Task: estimate the PBEsol on HSE06 geometries result for B on Si's site next to Mg on Si's site in 4H-SiC in P63mc (4H polytype, charge -2, spin 1/2, on the quasi-cubic site of Si and the quasi-cubic site of Si, about C1 symmetry, nucleus: C with 1 B at 1.78 Å and 3 Si at 1.88 to 1.90 Å, 2.63 Å from the atom with the most spin).
Answer: ¹³C Fermi contact term a 45.2 MHz, anisotropic ¹³C HFC A_aniso (A∥ = A_iso + 2A_aniso) 8.56 MHz and net spin within the atom's Voronoi cell 0.086 electrons

Task: estimate the PBEsol on HSE06 geometries result for Li on C's site in C in Fd-3m (charge -2, spin 1/2, about C3v symmetry, nucleus: C with 4 C at 1.49 to 1.55 Å, 1.49 Å from the atom with the most spin, mean of 3 alike).
Answer: ¹³C Fermi contact term a -8.78 MHz, anisotropic ¹³C HFC A_aniso (A∥ = A_iso + 2A_aniso) 1.27 MHz and net spin within the atom's Voronoi cell 0.004 electrons